Relaxed structures from a DFT study of CuAl2 (I4/mcm); C16 structure, in shear on (110) along [001]

They can include metastable forms, forms that only their symmetry keeps from distorting, and reference structures, such as a clean host or a free molecule. Many lattices were held, and may come from another functional.

The crystal (CuAl2), relaxed in r2SCAN with its shear strain held at 1.4% and its other strains free:
{"group": "C2/m", "cell": {"a": 4.805, "b": 8.465, "c": 4.839, "beta": 118.96}, "sites": [["Al", "4h", 0, 0.3405, 0.5], ["Al", "4i", 0.1618, 0, 0.8188], ["Cu", "4g", 0, 0.2494, 0]]}

The crystal (CuAl2), relaxed in r2SCAN with its shear strain held at 3.5% and its other strains free:
{"group": "C2/m", "cell": {"a": 4.8, "b": 8.463, "c": 4.803, "beta": 117.96}, "sites": [["Al", "4h", 0, 0.3404, 0.5], ["Al", "4i", 0.1651, 0, 0.8181], ["Cu", "4g", 0, 0.2485, 0]]}

The crystal (CuAl2), relaxed in r2SCAN with its shear strain held at 7% and its other strains free:
{"group": "C2/m", "cell": {"a": 4.789, "b": 8.448, "c": 4.754, "beta": 116.19}, "sites": [["Al", "4h", 0, 0.1602, 0.5], ["Al", "4i", 0.1698, 0.5, 0.8156], ["Cu", "4g", 0, 0.2529, 0]]}

The crystal (CuAl2), relaxed in r2SCAN with its shear strain held at 10.5% and its other strains free:
{"group": "C2/m", "cell": {"a": 4.783, "b": 8.425, "c": 4.716, "beta": 114.39}, "sites": [["Al", "4h", 0, 0.1612, 0.5], ["Al", "4i", 0.174, 0.5, 0.8124], ["Cu", "4g", 0, 0.2539, 0]]}

The crystal (CuAl2), relaxed in r2SCAN with its shear strain held at 14% and its other strains free:
{"group": "C2/m", "cell": {"a": 4.785, "b": 8.406, "c": 4.683, "beta": 112.61}, "sites": [["Al", "4h", 0, 0.1617, 0.5], ["Al", "4i", 0.1765, 0.5, 0.8099], ["Cu", "4g", 0, 0.2543, 0]]}

The crystal (CuAl2), relaxed in r2SCAN with its shear strain held at 17.5% and its other strains free:
{"group": "C2/m", "cell": {"a": 4.792, "b": 8.375, "c": 4.66, "beta": 110.8}, "sites": [["Al", "4h", 0, 0.1622, 0.5], ["Al", "4i", 0.1778, 0.5, 0.8077], ["Cu", "4g", 0, 0.2542, 0]]}

The crystal (CuAl2), relaxed in r2SCAN with its shear strain held at 21% and its other strains free:
{"group": "C2/m", "cell": {"a": 4.802, "b": 8.341, "c": 4.648, "beta": 108.99}, "sites": [["Al", "4h", 0, 0.1628, 0.5], ["Al", "4i", 0.1782, 0.5, 0.8057], ["Cu", "4g", 0, 0.2533, 0]]}

The crystal (CuAl2), relaxed in r2SCAN with its shear strain held at 24.5% and its other strains free:
{"group": "C2/m", "cell": {"a": 4.812, "b": 8.303, "c": 4.645, "beta": 107.14}, "sites": [["Al", "4h", 0, 0.3366, 0.5], ["Al", "4i", 0.1771, 0, 0.803], ["Cu", "4g", 0, 0.2478, 0]]}

The crystal (CuAl2), relaxed in r2SCAN with its shear strain held at 22.75% and its other strains free:
{"group": "C2/m", "cell": {"a": 4.806, "b": 8.33, "c": 4.643, "beta": 108.07}, "sites": [["Al", "4h", 0, 0.163, 0.5], ["Al", "4i", 0.178, 0.5, 0.8047], ["Cu", "4g", 0, 0.2529, 0]]}

The crystal (CuAl2), relaxed in r2SCAN with its shear strain held at 28% and its other strains free:
{"group": "C2/m", "cell": {"a": 4.831, "b": 8.238, "c": 4.657, "beta": 105.32}, "sites": [["Al", "4h", 0, 0.3352, 0.5], ["Al", "4i", 0.1738, 0, 0.7987], ["Cu", "4g", 0, 0.2496, 0]]}

The crystal (CuAl2), relaxed in r2SCAN with its shear strain held at 26.25% and its other strains free:
{"group": "C2/m", "cell": {"a": 4.823, "b": 8.262, "c": 4.653, "beta": 106.23}, "sites": [["Al", "4h", 0, 0.3358, 0.5], ["Al", "4i", 0.1752, 0, 0.8004], ["Cu", "4g", 0, 0.2487, 0]]}

The crystal (CuAl2), relaxed in r2SCAN with its shear strain held at 25.38% and its other strains free:
{"group": "C2/m", "cell": {"a": 4.819, "b": 8.278, "c": 4.65, "beta": 106.69}, "sites": [["Al", "4h", 0, 0.3361, 0.5], ["Al", "4i", 0.1759, 0, 0.8014], ["Cu", "4g", 0, 0.2483, 0]]}

The crystal (CuAl2), relaxed in r2SCAN with its shear strain held at 31.5% and its other strains free:
{"group": "C2/m", "cell": {"a": 4.851, "b": 8.182, "c": 4.674, "beta": 103.51}, "sites": [["Al", "4h", 0, 0.3338, 0.5], ["Al", "4i", 0.1697, 0, 0.7944], ["Cu", "4g", 0, 0.2516, 0]]}

The crystal (CuAl2), relaxed in r2SCAN with its shear strain held at 38.5% and its other strains free:
{"group": "C2/m", "cell": {"a": 4.949, "b": 7.871, "c": 4.786, "beta": 100.17}, "sites": [["Al", "4h", 0, 0.3265, 0.5], ["Al", "4i", 0.1553, 0, 0.7779], ["Cu", "4g", 0, 0.2598, 0]]}

The crystal (CuAl2), relaxed in r2SCAN with its shear strain held at 36.75% and its other strains free:
{"group": "C2/m", "cell": {"a": 4.893, "b": 8.033, "c": 4.733, "beta": 100.85}, "sites": [["Al", "4h", 0, 0.3304, 0.5], ["Al", "4i", 0.1581, 0, 0.7831], ["Cu", "4g", 0, 0.2567, 0]]}

The crystal (CuAl2), relaxed in r2SCAN with its shear strain held at 35% and its other strains free:
{"group": "C2/m", "cell": {"a": 4.877, "b": 8.091, "c": 4.71, "beta": 101.72}, "sites": [["Al", "4h", 0, 0.3316, 0.5], ["Al", "4i", 0.1624, 0, 0.7872], ["Cu", "4g", 0, 0.2548, 0]]}

The crystal (CuAl2), relaxed in PBEsol with its shear strain held at 1.4% and its other strains free:
{"group": "C2/m", "cell": {"a": 4.825, "b": 8.48, "c": 4.851, "beta": 119.02}, "sites": [["Al", "4h", 0, 0.3407, 0.5], ["Al", "4i", 0.1615, 0, 0.8185], ["Cu", "4g", 0, 0.2494, 0]]}

The crystal (CuAl2), relaxed in PBEsol with its shear strain held at 3.5% and its other strains free:
{"group": "C2/m", "cell": {"a": 4.818, "b": 8.478, "c": 4.814, "beta": 118.01}, "sites": [["Al", "4h", 0, 0.1594, 0.5], ["Al", "4i", 0.1645, 0.5, 0.8177], ["Cu", "4g", 0, 0.2514, 0]]}

The crystal (CuAl2), relaxed in PBEsol with its shear strain held at 7% and its other strains free:
{"group": "C2/m", "cell": {"a": 4.808, "b": 8.467, "c": 4.763, "beta": 116.25}, "sites": [["Al", "4h", 0, 0.1598, 0.5], ["Al", "4i", 0.1688, 0.5, 0.8156], ["Cu", "4g", 0, 0.2525, 0]]}

The crystal (CuAl2), relaxed in PBEsol with its shear strain held at 10.5% and its other strains free:
{"group": "C2/m", "cell": {"a": 4.795, "b": 8.455, "c": 4.721, "beta": 114.43}, "sites": [["Al", "4h", 0, 0.1606, 0.5], ["Al", "4i", 0.1728, 0.5, 0.8127], ["Cu", "4g", 0, 0.2534, 0]]}

The crystal (CuAl2), relaxed in PBEsol with its shear strain held at 14% and its other strains free:
{"group": "C2/m", "cell": {"a": 4.79, "b": 8.445, "c": 4.683, "beta": 112.62}, "sites": [["Al", "4h", 0, 0.1608, 0.5], ["Al", "4i", 0.1751, 0.5, 0.8105], ["Cu", "4g", 0, 0.2537, 0]]}

The crystal (CuAl2), relaxed in PBEsol with its shear strain held at 17.5% and its other strains free:
{"group": "C2/m", "cell": {"a": 4.794, "b": 8.424, "c": 4.658, "beta": 110.81}, "sites": [["Al", "4h", 0, 0.1609, 0.5], ["Al", "4i", 0.1762, 0.5, 0.8087], ["Cu", "4g", 0, 0.2534, 0]]}

The crystal (CuAl2), relaxed in PBEsol with its shear strain held at 21% and its other strains free:
{"group": "C2/m", "cell": {"a": 4.801, "b": 8.406, "c": 4.637, "beta": 109.0}, "sites": [["Al", "4h", 0, 0.161, 0.5], ["Al", "4i", 0.1764, 0.5, 0.8072], ["Cu", "4g", 0, 0.2527, 0]]}

The crystal (CuAl2), relaxed in PBEsol with its shear strain held at 24.5% and its other strains free:
{"group": "C2/m", "cell": {"a": 4.807, "b": 8.39, "c": 4.625, "beta": 107.16}, "sites": [["Al", "4h", 0, 0.1611, 0.5], ["Al", "4i", 0.1757, 0.5, 0.8052], ["Cu", "4g", 0, 0.2519, 0]]}

The crystal (CuAl2), relaxed in PBEsol with its shear strain held at 28% and its other strains free:
{"group": "C2/m", "cell": {"a": 4.821, "b": 8.345, "c": 4.628, "beta": 105.32}, "sites": [["Al", "4h", 0, 0.3381, 0.5], ["Al", "4i", 0.1731, 0, 0.8021], ["Cu", "4g", 0, 0.2496, 0]]}

The crystal (CuAl2), relaxed in PBEsol with its shear strain held at 31.5% and its other strains free:
{"group": "C2/m", "cell": {"a": 4.833, "b": 8.319, "c": 4.633, "beta": 103.49}, "sites": [["Al", "4h", 0, 0.3375, 0.5], ["Al", "4i", 0.1706, 0, 0.7996], ["Cu", "4g", 0, 0.2512, 0]]}

The crystal (CuAl2), relaxed in PBEsol with its shear strain held at 26.25% and its other strains free:
{"group": "C2/m", "cell": {"a": 4.814, "b": 8.365, "c": 4.626, "beta": 106.24}, "sites": [["Al", "4h", 0, 0.1615, 0.5], ["Al", "4i", 0.1743, 0.5, 0.8035], ["Cu", "4g", 0, 0.2511, 0]]}

The crystal (CuAl2), relaxed in PBEsol with its shear strain held at 25.38% and its other strains free:
{"group": "C2/m", "cell": {"a": 4.81, "b": 8.377, "c": 4.625, "beta": 106.7}, "sites": [["Al", "4h", 0, 0.1613, 0.5], ["Al", "4i", 0.1749, 0.5, 0.8043], ["Cu", "4g", 0, 0.2515, 0]]}

The crystal (CuAl2), relaxed in PBEsol with its shear strain held at 38.5% and its other strains free:
{"group": "C2/m", "cell": {"a": 4.87, "b": 8.184, "c": 4.692, "beta": 99.85}, "sites": [["Al", "4h", 0, 0.334, 0.5], ["Al", "4i", 0.1575, 0, 0.7875], ["Cu", "4g", 0, 0.2566, 0]]}

The crystal (CuAl2), relaxed in PBEsol with its shear strain held at 42% and its other strains free:
{"group": "C2/m", "cell": {"a": 4.888, "b": 8.11, "c": 4.732, "beta": 98.05}, "sites": [["Al", "4h", 0, 0.3322, 0.5], ["Al", "4i", 0.1489, 0, 0.7806], ["Cu", "4g", 0, 0.2602, 0]]}

The crystal (CuAl2), relaxed in PBEsol with its shear strain held at 35% and its other strains free:
{"group": "C2/m", "cell": {"a": 4.849, "b": 8.282, "c": 4.647, "beta": 101.67}, "sites": [["Al", "4h", 0, 0.3364, 0.5], ["Al", "4i", 0.1669, 0, 0.7963], ["Cu", "4g", 0, 0.2531, 0]]}

The crystal (CuAl2), relaxed in RPBE with its shear strain held at 1.4% and its other strains free:
{"group": "C2/m", "cell": {"a": 4.916, "b": 8.627, "c": 4.937, "beta": 119.05}, "sites": [["Al", "4h", 0, 0.3416, 0.5], ["Al", "4i", 0.1607, 0, 0.8165], ["Cu", "4g", 0, 0.2494, 0]]}

The crystal (CuAl2), relaxed in RPBE with its shear strain held at 3.5% and its other strains free:
{"group": "C2/m", "cell": {"a": 4.91, "b": 8.625, "c": 4.9, "beta": 118.04}, "sites": [["Al", "4h", 0, 0.1584, 0.5], ["Al", "4i", 0.1638, 0.5, 0.8157], ["Cu", "4g", 0, 0.2514, 0]]}

The crystal (CuAl2), relaxed in RPBE with its shear strain held at 7% and its other strains free:
{"group": "C2/m", "cell": {"a": 4.897, "b": 8.612, "c": 4.848, "beta": 116.28}, "sites": [["Al", "4h", 0, 0.1589, 0.5], ["Al", "4i", 0.1683, 0.5, 0.8133], ["Cu", "4g", 0, 0.2526, 0]]}

The crystal (CuAl2), relaxed in RPBE with its shear strain held at 10.5% and its other strains free:
{"group": "C2/m", "cell": {"a": 4.882, "b": 8.597, "c": 4.808, "beta": 114.43}, "sites": [["Al", "4h", 0, 0.1598, 0.5], ["Al", "4i", 0.1724, 0.5, 0.8099], ["Cu", "4g", 0, 0.2536, 0]]}

The crystal (CuAl2), relaxed in RPBE with its shear strain held at 14% and its other strains free:
{"group": "C2/m", "cell": {"a": 4.877, "b": 8.588, "c": 4.77, "beta": 112.62}, "sites": [["Al", "4h", 0, 0.1601, 0.5], ["Al", "4i", 0.1747, 0.5, 0.8074], ["Cu", "4g", 0, 0.2539, 0]]}

The crystal (CuAl2), relaxed in RPBE with its shear strain held at 17.5% and its other strains free:
{"group": "C2/m", "cell": {"a": 4.88, "b": 8.569, "c": 4.742, "beta": 110.81}, "sites": [["Al", "4h", 0, 0.1602, 0.5], ["Al", "4i", 0.1754, 0.5, 0.8054], ["Cu", "4g", 0, 0.2537, 0]]}

The crystal (CuAl2), relaxed in RPBE with its shear strain held at 21% and its other strains free:
{"group": "C2/m", "cell": {"a": 4.888, "b": 8.55, "c": 4.722, "beta": 109.01}, "sites": [["Al", "4h", 0, 0.1603, 0.5], ["Al", "4i", 0.175, 0.5, 0.8036], ["Cu", "4g", 0, 0.2529, 0]]}

The crystal (CuAl2), relaxed in RPBE with its shear strain held at 24.5% and its other strains free:
{"group": "C2/m", "cell": {"a": 4.896, "b": 8.535, "c": 4.709, "beta": 107.18}, "sites": [["Al", "4h", 0, 0.1604, 0.5], ["Al", "4i", 0.1737, 0.5, 0.8013], ["Cu", "4g", 0, 0.2517, 0]]}

The crystal (CuAl2), relaxed in RPBE with its shear strain held at 28% and its other strains free:
{"group": "C2/m", "cell": {"a": 4.911, "b": 8.481, "c": 4.715, "beta": 105.35}, "sites": [["Al", "4h", 0, 0.3388, 0.5], ["Al", "4i", 0.1699, 0, 0.7973], ["Cu", "4g", 0, 0.2499, 0]]}

The crystal (CuAl2), relaxed in RPBE with its shear strain held at 31.5% and its other strains free:
{"group": "C2/m", "cell": {"a": 4.932, "b": 8.419, "c": 4.733, "beta": 103.53}, "sites": [["Al", "4h", 0, 0.3374, 0.5], ["Al", "4i", 0.1653, 0, 0.7928], ["Cu", "4g", 0, 0.2522, 0]]}

The crystal (CuAl2), relaxed in RPBE with its shear strain held at 26.25% and its other strains free:
{"group": "C2/m", "cell": {"a": 4.903, "b": 8.507, "c": 4.711, "beta": 106.26}, "sites": [["Al", "4h", 0, 0.1608, 0.5], ["Al", "4i", 0.1718, 0.5, 0.7992], ["Cu", "4g", 0, 0.2509, 0]]}

The crystal (CuAl2), relaxed in RPBE with its shear strain held at 25.38% and its other strains free:
{"group": "C2/m", "cell": {"a": 4.9, "b": 8.519, "c": 4.71, "beta": 106.72}, "sites": [["Al", "4h", 0, 0.1606, 0.5], ["Al", "4i", 0.1726, 0.5, 0.8001], ["Cu", "4g", 0, 0.2513, 0]]}

The crystal (CuAl2), relaxed in RPBE with its shear strain held at 35% and its other strains free:
{"group": "C2/m", "cell": {"a": 4.963, "b": 8.304, "c": 4.774, "beta": 101.74}, "sites": [["Al", "4h", 0, 0.3349, 0.5], ["Al", "4i", 0.1574, 0, 0.7851], ["Cu", "4g", 0, 0.2556, 0]]}

The crystal (CuAl2), relaxed in RPBE with its shear strain held at 38.5% and its other strains free:
{"group": "C2/m", "cell": {"a": 5.081, "b": 7.919, "c": 4.906, "beta": 100.33}, "sites": [["Al", "4h", 0, 0.3266, 0.5], ["Al", "4i", 0.1482, 0, 0.7734], ["Cu", "4g", 0, 0.2645, 0]]}

The crystal (CuAl2), relaxed in RPBE with its shear strain held at 36.75% and its other strains free:
{"group": "C2/m", "cell": {"a": 4.982, "b": 8.234, "c": 4.804, "beta": 100.87}, "sites": [["Al", "4h", 0, 0.3334, 0.5], ["Al", "4i", 0.1526, 0, 0.7807], ["Cu", "4g", 0, 0.2579, 0]]}

The crystal (CuAl2), relaxed in RPBE with its shear strain held at 33.76% and its other strains free:
{"group": "C2/m", "cell": {"a": 4.953, "b": 8.347, "c": 4.757, "beta": 102.38}, "sites": [["Al", "4h", 0, 0.3359, 0.5], ["Al", "4i", 0.1607, 0, 0.7882], ["Cu", "4g", 0, 0.2543, 0]]}
